formula	case	theory	remark	result
gaseous CoF2Cl	name: chlorodifluorocobalt	CCSD(T)//ωB97X-D3(BJ)	not checked against measurements; a ground state's spin is unsure	adiabatic ionization energy 11.95 eV
gaseous GeH2(NCO)	name: dihydrido(isocyanato)germanium	ωB97M-V//ωB97X-D3(BJ)	not checked against measurements	adiabatic ionization energy 7.76 eV
gaseous NbCl4(PH3)	name: tetrachloro(phosphine)niobium	ωB97M-V//ωB97X-D3(BJ)	not checked against measurements	adiabatic ionization energy 7.60 eV
gaseous La(vinyl)Cl	name: chloro(vinyl)lanthanum	ωB97M-V//ωB97X-D3(BJ)	not checked against measurements	adiabatic ionization energy 5.30 eV
gaseous TiI	name: titanium monoiodide	ωB97M-V//ωB97X-D3(BJ)	not checked against measurements	adiabatic ionization energy 6.82 eV; adiabatic electron affinity 1.31 eV
gaseous [GaH3]2	name: gallium trihydride dimer	r2SCAN-D4//ωB97X-D3(BJ)	not checked against measurements	adiabatic ionization energy (the cation is in loosely held pieces) 8.95 eV; adiabatic electron affinity (the anion is rearranged) 0.78 eV; anion vertical detachment energy (the anion is rearranged) 3.11 eV
gaseous SnCl(AsH3)	name: (arsine)chlorotin	ωB97M-V//ωB97X-D3(BJ)	not checked against measurements	adiabatic ionization energy 6.41 eV
gaseous GaBr2(OMe2)	name: dibromo(dimethyl ether)gallium	ωB97M-V//ωB97X-D3(BJ)	not checked against measurements	adiabatic ionization energy 6.46 eV
gaseous COF2	name: carbonyl fluoride	r2SCAN-D4//ωB97X-D3(BJ)	-	adiabatic ionization energy 12.63 eV
gaseous BH2(tBu)	name: (tert-butyl)borane	ωB97M-V//ωB97X-D3(BJ)	not checked against measurements	adiabatic ionization energy (the cation is rearranged) 9.11 eV
gaseous PhNO2	name: nitrobenzene	r2SCAN-D4//ωB97X-D3(BJ)	-	adiabatic ionization energy 9.67 eV
gaseous Co(CO)2(NH3)	name: amminedicarbonylcobalt	ωB97M-V//ωB97X-D3(BJ)	not checked against measurements	adiabatic ionization energy 5.59 eV
gaseous CH3CNH	-	ωB97M-V//ωB97X-D3(BJ)	not checked against measurements	adiabatic ionization energy 6.16 eV
gaseous SiFI3	name: fluorotriiodosilane	r2SCAN-D4//ωB97X-D3(BJ)	-	adiabatic ionization energy 9.24 eV
gaseous ZnMeF	name: fluoro(methyl)zinc	B2GP-PLYP-D3(BJ)//ωB97X-D3(BJ)	not checked against measurements	adiabatic ionization energy 10.64 eV
gaseous CBrI3	name: bromotriiodomethane	ωB97M-V//ωB97X-D3(BJ)	not checked against measurements	adiabatic ionization energy (the cation is rearranged) 9.06 eV; vertical electron affinity 1.31 eV; adiabatic electron affinity 1.92 eV; anion vertical detachment energy 2.69 eV
gaseous NH2Br	name: bromoamine	r2SCAN-D4//ωB97X-D3(BJ)	not checked against measurements	adiabatic ionization energy 9.20 eV; adiabatic electron affinity (the anion is in loosely held pieces) 1.68 eV; anion vertical detachment energy (the anion is in loosely held pieces) 3.67 eV
gaseous ZrCl(NEt2)	name: chloro(diethylamido)zirconium	ωB97M-V//ωB97X-D3(BJ)	not checked against measurements; a ground state's spin is unsure	adiabatic ionization energy (the cation is rearranged) 5.71 eV
gaseous C6H4Br (SMILES Brc1[c]cccc1)	-	ωB97M-V//ωB97X-D3(BJ)	not checked against measurements	adiabatic ionization energy 8.42 eV
gaseous SiHBr3	name: tribromosilane	r2SCAN-D4//ωB97X-D3(BJ)	-	adiabatic ionization energy 10.13 eV
gaseous SiFBrI	name: bromofluoroiodosilyl radical	PBE0-D3(BJ)//ωB97X-D3(BJ)	-	adiabatic ionization energy 7.81 eV
gaseous PH(OiPr)	name: hydrido(isopropoxo)phosphorus	ωB97M-V//ωB97X-D3(BJ)	not checked against measurements	adiabatic ionization energy 7.46 eV
gaseous C8H10N (SMILES [CH2]N(C)c1ccccc1)	-	ωB97M-V//ωB97X-D3(BJ)	not checked against measurements	adiabatic ionization energy 5.59 eV
gaseous GaF3	name: gallium trifluoride	PBE0-D3(BJ)//ωB97X-D3(BJ)	not checked against measurements	adiabatic ionization energy 13.65 eV; vertical electron affinity 0.77 eV; adiabatic electron affinity 1.88 eV; anion vertical detachment energy 3.23 eV
gaseous Co(NH2)2	name: diamidocobalt	ωB97M-V//ωB97X-D3(BJ)	not checked against measurements	adiabatic ionization energy 8.14 eV; adiabatic electron affinity 0.98 eV; anion vertical detachment energy 1.15 eV
gaseous ZnMe(py)	name: methyl(pyridine)zinc	ωB97M-V//ωB97X-D3(BJ)	not checked against measurements	adiabatic ionization energy 4.71 eV
gaseous GeH4	name: germane	ωB97M-V//ωB97X-D3(BJ)	not checked against measurements	adiabatic ionization energy (the cation is rearranged) 10.20 eV
gaseous AlCl(NC4H8)	name: chloro(pyrrolidino)aluminium	ωB97M-V//ωB97X-D3(BJ)	not checked against measurements	adiabatic ionization energy 6.83 eV
gaseous ZrClBr2	name: dibromochlorozirconium	CCSD(T)//ωB97X-D3(BJ)	not checked against measurements	adiabatic ionization energy 7.76 eV; vertical electron affinity 1.42 eV
gaseous C7H8 (SMILES CCC1=CC=C[C]1)	-	ωB97M-V//ωB97X-D3(BJ)	not checked against measurements; a ground state's spin is unsure	adiabatic ionization energy 8.04 eV
gaseous P(NCO)2	name: bis(isocyanato)phosphorus	ωB97M-V//ωB97X-D3(BJ)	not checked against measurements	adiabatic ionization energy 7.67 eV
gaseous Rh(C2H4)2	name: bis(ethylene)rhodium	CCSD(T)//ωB97X-D3(BJ)	not checked against measurements; a ground state's spin is unsure	adiabatic ionization energy 6.77 eV